{"formula": "cadmium(II) telluride", "sg": "No. 216", "case": "V_Cd at the Cd core of the 30° Shockley partial dislocation, Burgers vector 1/6⟨112⟩, line along ⟨110⟩, glide plane (111), core structure: glide set, unreconstructed, one defect per 18.5 Å of line", "xc": "r²SCAN", "remark": "this method missed its lab check in Si; includes the potential of a charged line, which depends on the cell", "E_b to the dislocation (q = -2, E_b > 0 attractive) [eV]": 1.33}
{"formula": "gallium monoarsenide", "sg": "No. 216", "case": "As-core undissociated 60° dislocation with Au on the Ga site,, Burgers vector 1/2⟨110⟩, line along ⟨110⟩, glide plane (111), core structure: glide set, with a 5/7 ring and a single period, one defect per 16.0 Å of line", "xc": "r²SCAN", "remark": "this method missed its lab check in Si", "binding energy to the dislocation (positive = attractive) at a Fermi level 0.16 eV above the VBM [eV]": 1.47, "binding energy to the dislocation (positive = attractive) at a Fermi level 0.72 eV above the VBM [eV]": 0.79}